First-principles data

Zn5Se4S in R3m was studied in r2SCAN meta-GGA, where its calculated Kane energy of the transition across the least direct gap equals 6.71 eV.
Hg3Nd4 in R-3 was studied in r2SCAN meta-GGA, where its volume equals 28.5 Å³/atom.
Within r2SCAN meta-GGA, the (110) surface of L21 InTiPd2 is found to have a surface energy of 1.41 J/m2.
Zn2TeS in Cm was studied in strained cells' levels (r2SCAN, without spin-orbit coupling), where its electrons' deformation potential equals 6.1 eV.